First-principles data

HSE03 run on Hf4Se8Te2Zr [Cm], isolated sheet, 1-layer (remark: doubtful: this k-mesh is coarse for a metal) finished: electron affinity = 4.91 eV
r2SCAN+SOC run on W4MoGe5Si5 [Cm] finished: density of states within about 0.4 eV of the Fermi level = 0.153 states/eV per atom
HSE06 run on Au3Cu [Pm-3m], Cr substituting for Au, 4.17% Cr finished: density of states within about 0.4 eV of the Fermi level = 0.235 states/eV per atom, spin polarisation near the Fermi level = -3.52 %, net spin moment of the cell = 4.217 μB, largest spin moment on one atom = 4.043 μB
HSE06 run on Cd3Ga2GeO8 [Cm] finished: calculated widest gap near the Fermi level = 2.079 eV, calculated gap between filled and empty levels = 2.079 eV